Simulation summary

TiVSi<sub>2</sub> (titanium vanadium silicide) (Pmmm) (+1.2% shear strain between [100] and [010]) was studied in PBE, where its density of states within about 0.2 eV of the Fermi level equals 0.727 states/eV per atom, its mean Fermi velocity equals 3.714 10⁵ m/s, its energy relative to the unstrained cell equals 1.048 meV/atom and its shear stress equals 2.036 GPa.